First-principles data

crystal & symmetry & case & functional & result \\
\hline
Ir2BeGa & Fm-3m & - & PBE & cell volume per atom 12.7 Å³/atom \\
ZrBe2 & P6/mmm & compare: mixture & PBE against the same mixture & energy above the competing phase assemblage with the Perdew-Burke-Ernzerhof functional 28 meV/atom \\
Ga3Nb & #139 & - & PBEsol & resistivity ρ at 300 K 24.2 uOhm cm \\
Li2O3Pb & #15 & - & r2SCAN & cell volume per atom 10.7 Å³/atom \\